Simulation summary

A complex of a substitutional vanadium impurity at the Si site and a C vacancy in 4H-SiC (P6_3mc, No. 186) (4H polytype, charge -2, spin 1/2, on the hexagonal site of C and the quasi-cubic site of Si, about Cs symmetry, nucleus: Si with 4 C at 1.85 to 1.90 Å, 2.99 Å from the atom with the most spin, mean of 2 alike) was studied in r2SCAN on HSE06 geometries (remark: the isotropic part lacks core polarization), where its isotropic HFCC of ²⁹Si equals -24.4 MHz and its ²⁹Si anisotropic HFCC A_aniso (A∥ = A_iso + 2A_aniso) equals -0.85 MHz.